Computed values

Compound; Case; Method; Remark; Specific resistance added to the clean boundary's [fΩ m²]; Specific resistance [fΩ m²]; Mean electron reflection probability [%]; Landauer conductance per area [×10¹⁵ S/m²]
F at the Σ5 (310)[001] symmetric tilt grain boundary in bcc Mo; interstitial, 1.27 solute atoms per nm²; PBEsol + Landauer transport; "the same calculation in r2SCAN missed its lab check on pure metals' clean boundaries; may not be converged"; 0.13; 0.766; 49.2; 0.6426